When glassy arsenic-antimony-tellurium-selenium (21 at.% As, 45 at.% Sb, 26 at.% Te and 8 at.% Se) is calculated with r2SCAN with HSE06's shift (remark: a learned potential made the glass; this method failed a lab check: Tauc gap, between like materials), the theoretical Tauc-plot optical bandgap is 0.394 eV. When amorphous Ti49Ge15Te36 oxide is calculated with r2SCAN with HSE06's shift (remark: a learned potential made the glass), the theoretical Tauc-plot optical bandgap is 3.75 eV and the n at 633 nm is 2.186. We ran r2SCAN with HSE06's shift on glassy Al19.9B9.6Si8.8O61.8 (remark: a learned potential made the glass) and found that its theoretical Tauc-plot optical bandgap is 6.55 eV and its n at 633 nm is 1.552. We ran r2SCAN with HSE06's shift on glassy Al22.9Hf6.4La5.3Nb3O62.5 (remark: a learned potential made the glass) and found that its theoretical Tauc-plot optical bandgap is 4.85 eV and its n at 633 nm is 1.876. We ran r2SCAN with HSE06's shift on amorphous Al80B20 oxynitride with 24% N (remark: a learned potential made the glass) and found that its theoretical Tauc-plot optical bandgap is 5.15 eV and its n at 633 nm is 1.728. We ran r2SCAN with HSE06's shift on glassy Hf11.7Zr10.5Ta9.5O68.3 (remark: a learned potential made the glass) and found that its theoretical Tauc-plot optical bandgap is 4.97 eV and its n at 633 nm is 2.111. When glassy Si32.1Li2.4O65.5 is calculated with r2SCAN with HSE06's shift (remark: a learned potential made the glass), the theoretical Tauc-plot optical bandgap is 7.74 eV and the n at 633 nm is 1.470. When glassy Ta19.3Zr10.8O69.9 is calculated with r2SCAN with HSE06's shift (remark: a learned potential made the glass), the theoretical Tauc-plot optical bandgap is 4.74 eV and the n at 633 nm is 2.146. When amorphous Sb37Te63 is calculated with r2SCAN with HSE06's shift (remark: a learned potential made the glass; this method failed a lab check: Tauc gap, between like materials), the theoretical Tauc-plot optical bandgap is 0.703 eV. We ran r2SCAN with HSE06's shift on amorphous Si50Na23P21Al6 oxide (remark: a learned potential made the glass) and found that its theoretical Tauc-plot optical bandgap is 6.91 eV and its n at 633 nm is 1.478. We ran r2SCAN with HSE06's shift on glassy Si31.3Sr3.1O65.6 (remark: a learned potential made the glass) and found that its theoretical Tauc-plot optical bandgap is 7.18 eV and its n at 633 nm is 1.500. When glassy Sn11.4Si11In7.7Zn6.6O63.2 is calculated with r2SCAN with HSE06's shift (remark: a learned potential made the glass), the theoretical Tauc-plot optical bandgap is 2.96 eV and the n at 633 nm is 1.867. We ran r2SCAN with HSE06's shift on amorphous Hf74Ta14Al12 oxide (remark: a learned potential made the glass) and found that its theoretical Tauc-plot optical bandgap is 5.12 eV and its n at 633 nm is 2.056. When amorphous Ge23In17Se60 is calculated with r2SCAN with HSE06's shift (remark: a learned potential made the glass; this method failed a lab check: Tauc gap, between like materials), the theoretical Tauc-plot optical bandgap is 1.30 eV. When glassy Hf20.3Al6.2Zr6.2Si1.7O65.6 is calculated with r2SCAN with HSE06's shift (remark: a learned potential made the glass), the theoretical Tauc-plot optical bandgap is 5.42 eV and the n at 633 nm is 2.010. When amorphous As41Ge28Se31 is calculated with r2SCAN with HSE06's shift (remark: a learned potential made the glass; this method failed a lab check: Tauc gap, between like materials), the theoretical Tauc-plot optical bandgap is 0.988 eV. When glassy B16.2Si10.8Zr9O64 is calculated with r2SCAN with HSE06's shift (remark: a learned potential made the glass), the theoretical Tauc-plot optical bandgap is 5.67 eV and the n at 633 nm is 1.659. We ran r2SCAN with HSE06's shift on glassy germanium-antimony-tellurium-sulfur (11 at.% Ge, 24 at.% Sb, 40 at.% Te and 25 at.% S) (remark: a learned potential made the glass; this method failed a lab check: Tauc gap, between like materials) and found that its theoretical Tauc-plot optical bandgap is 0.959 eV. When amorphous Ti58Ta42 oxide is calculated with r2SCAN with HSE06's shift (remark: a learned potential made the glass), the theoretical Tauc-plot optical bandgap is 4.16 eV and the n at 633 nm is 2.283. We ran r2SCAN with HSE06's shift on glassy Sn10.5In10.1Zr9Ga6.5O63.9 (remark: a learned potential made the glass) and found that its theoretical Tauc-plot optical bandgap is 3.27 eV and its n at 633 nm is 2.061. When glassy Al16.1Si13.4Hf8.8O47.4N14.2 is calculated with r2SCAN with HSE06's shift (remark: a learned potential made the glass), the theoretical Tauc-plot optical bandgap is 4.62 eV and the n at 633 nm is 1.827. When glassy germanium-arsenic-tellurium-selenium (32 at.% Ge, 20 at.% As, 20 at.% Te and 28 at.% Se) is calculated with r2SCAN with HSE06's shift (remark: a learned potential made the glass; this method failed a lab check: Tauc gap, between like materials), the theoretical Tauc-plot optical bandgap is 0.843 eV. When glassy Hf24.9Y8.2Sr2.5O64.5 is calculated with r2SCAN with HSE06's shift (remark: a learned potential made the glass), the theoretical Tauc-plot optical bandgap is 5.53 eV and the n at 633 nm is 2.043. When melt-quenched amorphous Zr₀.₇Al₀.₃O₁.₈₅ is calculated with r2SCAN with HSE06's shift (remark: a learned potential made the glass), the theoretical Tauc-plot optical bandgap is 5.30 eV and the n at 633 nm is 2.055. We ran r2SCAN with HSE06's shift on melt-quenched amorphous Ta₀.₈Y₀.₁₃Al₀.₀₇O₂.₃ (remark: a learned potential made the glass) and found that its theoretical Tauc-plot optical bandgap is 4.73 eV and its n at 633 nm is 2.081. When glassy Si25.4Y14.9O32.8N26.9 is calculated with r2SCAN with HSE06's shift (remark: a learned potential made the glass), the theoretical Tauc-plot optical bandgap is 4.55 eV and the n at 633 nm is 1.954. We ran r2SCAN with HSE06's shift on glassy Hf14.2Al12.8Ti8.5O64.5 (remark: a learned potential made the glass) and found that its theoretical Tauc-plot optical bandgap is 4.47 eV and its n at 633 nm is 2.041. We ran r2SCAN with HSE06's shift on amorphous Ga28Sb27Te39Se6 (remark: a learned potential made the glass; this method failed a lab check: Tauc gap, between like materials) and found that its theoretical Tauc-plot optical bandgap is 0.630 eV. When amorphous Ta57Zr43 oxide is calculated with r2SCAN with HSE06's shift (remark: a learned potential made the glass), the theoretical Tauc-plot optical bandgap is 4.73 eV and the n at 633 nm is 2.164. We ran r2SCAN with HSE06's shift on glassy Si15.9Ba14.7B11.3O47N11 (remark: a learned potential made the glass) and found that its theoretical Tauc-plot optical bandgap is 5.02 eV and its n at 633 nm is 1.714.